DFT results

compound  space group  case  functional  remark  result
alpha-Al2O3  R-3c  N on O's site next to Zn on Al's site  PBE0  N_O–Zn_Al(+4) may not be converged  binding energy (positive if they attract) (N_O(+3) + Zn_Al(+1) → N_O–Zn_Al(+4)) 1.69 eV
aluminum arsenide  -  tellurium-hydrogen pair (Te_{As}–H_{i})  HSE06  Te_As–H_i(+2) is lower with its parts further apart  binding energy (positive if they attract) (Fermi level at the valence band's top) -0.47 eV
rutile stannic oxide  P42/mnm  aluminum-gallium pair (Al_{Sn}–Ga_{Sn})  PBE0  -  binding energy (positive if they attract) (Al_Sn(0) + Ga_Sn(-1) → Al_Sn–Ga_Sn(-1)) 0.38 eV; binding energy (positive if they attract) (Al_Sn(-1) + Ga_Sn(-1) → Al_Sn–Ga_Sn(-2)) -0.40 eV
hexagonal La2O3  P-3m1  N on O's site next to Si on La's site  PBE0  N_O–Si_La(+6) may not be converged; the host may rearrange around N_O(+5); N_O(+5) may not be converged  binding energy (positive if they attract) (N_O(+5) + Si_La(+1) → N_O–Si_La(+6)) 0.92 eV